Within PBE, a (010) thin film of Ti₂GaSi (about 10 Å thick (on the ordered crystal's own axes), with Ge for the outermost Ga) is found to have an average nearest-neighbor distance of 2.534 Å, an out-of-plane distance between the outermost atoms of 9.641 Å and a first-neighbor distance from a substitutional site to the film's host atoms of 2.501 Å.